Q: What does PBEsol ΔSCF on r2SCAN+rVV10 geometries give for an F atom (bonded to Nb) of intact adsorbed NbF5 on (101)-oriented α-cristobalite SiO₂ with a single-silanol surface concentration of 4.9 × 10¹⁴ cm⁻² (coverage 0.61 × 10¹⁴ cm⁻²) (remark: its lab check passed, but had no case like this)?
A: The F 1s core-electron binding energy (CEBE) from the adsorbate-free substrate's vacuum level on a scale anchored to one measured line is 692.15 eV.

Task: estimate the r2SCAN+rVV10 result for wurtzite GaN with 8.33% Be and 8.33% Si on the cation sublattice (0 GPa, Ga₄₀Be₄Si₄N₄₈ quasirandom supercell, single configuration).
Answer: average Bader charge of Ga 1.66 e, average Bader charge of Be 1.73 e, average Bader charge of Si 3.14 e and average Bader charge of N -1.79 e

Q: What does r2SCAN on r2SCAN+rVV10 geometries give for a Cl atom (in Cl2P; bonded to P; one of 2 alike) of reacted PCl3 (split into Cl2P (on Si) and Cl (on Si)) on Si(100)-(2×1), with one H on each dimer atom (coverage 0.85 per nm²) (remark: other products may be lower)?
A: The initial-state Bader charge of Cl (no core hole) is -0.54 e, the Bader charge of Cl with the core hole (hole charge included) is 0.08 e and the ΔN_Bader of the adsorbate (core-hole state minus ground state, overestimates charge transfer) is 0.29.

Task: estimate the HSE06 result for fluorine on the oxygen site complexed with a fluorine interstitial in ZnGaInO₄ in No. 10 (Ga and Zn ordered in rows, charge +1, spin 1/2, on the O site with 2 Ga and 2 Zn at a mean 1.99 Å, about C1 symmetry, nucleus: Zn with 5 O at 1.96 to 2.13 Å, 2.13 Å from the atom with the most spin) (remark: the isotropic part lacks core polarization).
Answer: ⁶⁷Zn HFC tensor eigenvalue of least magnitude -22.4 MHz, ⁶⁷Zn principal hyperfine coupling constant (intermediate in magnitude) -24.9 MHz and ⁶⁷Zn principal hyperfine coupling constant (largest in magnitude) -26.4 MHz

Q: What does PBEsol give for the polar o-phase of Hf₀.₅Zr₀.₅O₂ (Pca2₁) ((001) thin film under +2% biaxial strain, one quasirandom Hf₁₆Zr₁₆O₆₄ supercell) (remark: not checked against measurements)?
A: The orientationally averaged static dielectric constant, clamped cell is 26.8, the clamped out-of-plane dielectric constant of the film (static) is 26.7, the orientationally averaged ε_∞ is 5.33, the long-axis (a) static dielectric constant, strain-clamped is 22.7, the ε_22(0), electronic plus ionic, at fixed strain is 31.1 and the static dielectric constant parallel to the polarization axis c at constant strain is 26.7.

Task: estimate the ωB97M-V//r2SCAN+rVV10 result for the reaction CH3* → CH3(g) (desorption of a radical) at a surface C atom on otherwise H-terminated diamond (111) surface (with an H-terminated C neighbour, 0.88 nm² supercell) (remark: not checked against measurements).
Answer: reaction energy for desorption 3.93 eV

Task: estimate the binary-encounter-Bethe (BEB) theory on Hartree-Fock orbitals with an ωB97M-V threshold result for gaseous RuF2Cl (name: chlorodifluororuthenium) (remark: not checked against measurements; Hartree-Fock's electronic state may differ from DFT's).
Answer: Maxwellian electron-impact ionization rate coefficient at T_e = 2 eV 9.1e-17 m³/s, Maxwellian electron-impact ionization rate coefficient at T_e = 3 eV 9.5e-16 m³/s, Maxwellian electron-impact ionization rate coefficient at T_e = 5 eV 7.7e-15 m³/s and Maxwellian electron-impact ionization rate coefficient at T_e = 10 eV 4.8e-14 m³/s

Task: estimate the rev-vdW-DF2 result for ZrCp(NMe2)3 adsorbed on bare C54-TiSi2(001) (coverage 0.64 × 10¹⁴ cm⁻², molecular state) (remark: the thin slab distorts; the surface is metastable, as it has a lower form; at best metastable, as a reacted form is lower in r2SCAN+rVV10).
Answer: shortest N-Ti bond length between adsorbate and surface 2.22 angstrom

Task: estimate the PBE0-D3(BJ)/SMD//B3LYP-D4 with no outer waters result for the aqueous conversion of [WO2(C2H3O2)(OH)3]²⁻ (distorted octahedral, singlet, ligand bound by 1 carboxyl O) to [WO3(C2H3O2)(OH)]²⁻ (trigonal bipyramidal, singlet, ligand bound by 1 carboxyl O) (balanced by liquid water; ligand, in any protonation state: acetate) (remark: not checked against measurements).
Answer: standard free energy change ΔG° at 25 °C -24.1 kJ mol⁻¹

Q: What does r2SCAN + one-dimensional multiphonon theory with HSE06 coupling give for chromium on the zirconium site in m-ZrO₂ (μ_tot(q = +1) = 1 μB, μ_tot(q = 0) = 2 μB) (remark: the host also self-traps holes; from an extrapolated curve; such values missed their lab check badly, and real capture can be far faster)?
A: The direct nonradiative multiphonon hole capture cross section at room temperature, initial charge state 0 is 4e-16 cm².

Q: What does scalar-relativistic LDA give for an isolated system of one neutral boron atom and one neutral calcium atom (lowest-energy electronic solution found, classical scattering integral over the repulsive part of the pair potential, energy as E_CM) (remark: not checked against measurements)?
A: The σ_MT(E = 100 eV) is 1.96 Å², the σ_MT(E = 300 eV) is 1.03 Å², the σ_MT(E = 1000 eV) is 0.407 Å² and the σ_MT(E = 3000 eV) is 0.154 Å².

Task: estimate the PBE0-D3(BJ)//ωB97X-D3(BJ) result for the abstraction reaction RuF₅ + H → RuF₄ + HF in the gas phase (remark: the same calculation in ωB97M-V missed its lab check on activation energies).
Answer: activation enthalpy at 298 K (from separated reactants, quintet path) -34.1 kJ/mol